- bare Mo(110) versus amorphous SiO2 with 4.1 OH per nm², initial uptake of MoCl5 after the inhibitor N,N-dimethylaniline (100 Pa; a full layer wherever it stays), precursor at 10 Pa: transition-state theory on optB88-vdW//r2SCAN+rVV10 (no better than guessing on published processes) (remark: r2SCAN+rVV10 missed its lab check on sticking probabilities; first steps on ideal surfaces, not a film's selectivity; one patch of a glass that a learned potential made; the limits are for a further step that takes 1 s or no time; the slab has a lower form; this approach missed its lab check on selectivity; uptake on Mo(110) may be too high; uptake on SiO2 may be too low) lower bound on log10 of the ratio of uptake rates, Mo(110) to SiO2, at 550 °C -3.1, upper bound of log_10(r_Mo(110)/r_SiO2), r = uptake rate, at 550 °C 1.0